## tetragonal LaOF [P4/nmm], neutral F vacancy, 24-atom cell
PBEsol results
total magnetization of the cell: 1 μB
maximum local spin moment: 0.040 μB

## SrSi6N8 [Imm2], Ge substituting for N (site 3 of 3), 1 in 16
LAK results
remark: doubtful
total magnetization of the cell: 1 μB

## brucite-type H₂NiO₂, Cu(Ni) defect, on 1 of 9 sublattice sites
LDA results
remark: doubtful
total magnetization of the cell: 15 μB
maximum local spin moment: 1.561 μB

## wurtzite CdS [P6₃mc, no. 186], Mn(Cd) defect, 25% Mn-doped
r2SCAN results
total magnetization of the cell: 5 μB
maximum local spin moment: 4.224 μB

## alumotantite (AlTaO₄), W(Ta) defect, on 1 of 8 sublattice sites
PBE+rVV10L results
total magnetization of the cell: 1.002 μB
maximum local spin moment: 0.716 μB

## alpha-CsHF₂ [I4/mcm, no. 140], O(F) defect, on 1 of 16 sublattice sites
PBEsol results
total magnetization of the cell: 1 μB

## Nb1 O5 V1 [Cc, no. 9], N(O) defect (site 5 of 5), on 1 of 20 sublattice sites
PBEsol results
total magnetization of the cell: 1 μB
maximum local spin moment: 0.502 μB

## Be1 O1 [P4₂/mnm, no. 136], Ga(Be) defect, on 1 of 16 sublattice sites
PBEsol results
total magnetization of the cell: 0.968 μB
maximum local spin moment: 0.300 μB

## La1 N3 O6 [R3m, no. 160], C(N) defect, 6.67% C-doped
PBEsol+D3 results
remark: doubtful
total magnetization of the cell: 0.001 μB
maximum local spin moment: 0.001 μB

## LuAsO4 [I41/amd], neutral As vacancy, 48-atom cell
PBEsol results
total magnetization of the cell: 1 μB
maximum local spin moment: 0.265 μB

## O2 Si1 [P1, no. 1], neutral Hᵢ defect, 24-atom simulation cell
SCAN results
total magnetization of the cell: 1 μB
maximum local spin moment: 0.379 μB

## Pb4 Se3 Sn1 Te2 [Cm, no. 8], Bi(Te) defect (site 2 of 2), on 1 of 6 sublattice sites
PBE results
remark: doubtful: the moment doesn't fit the electron count, so bands are partly filled on this k-mesh
total magnetization of the cell: 0.523 μB
maximum local spin moment: 0.091 μB

## C2 Si1 Ti1 [P3m1, no. 156], neutral v(C) defect (next to 3 Si and 1 Ti), (0001) biaxial strain ε = -1.5% (indexed on the ordered crystal's axes), 32 atoms per cell
PBE0 results
remark: doubtful
total magnetization of the cell: 0.500 μB
maximum local spin moment: 0.089 μB

## ordered LiTa₀.₅Nb₀.₅O₃ [R3, no. 146], neutral v(Ta) defect, 40-atom simulation cell
LDA results
total magnetization of the cell: 4.999 μB
maximum local spin moment: 0.807 μB

## ordered K₁.₅Na₀.₅CrO₄ [P3̄m1, no. 164], neutral v(O) defect (site 2 of 2), 28-atom simulation cell
PBE+U results
total magnetization of the cell: 2 μB
maximum local spin moment: 2.000 μB

## rhombohedral KNbO3 [R3m], neutral K vacancy, 35-atom cell
PBE results
total magnetization of the cell: 0.988 μB
maximum local spin moment: 0.052 μB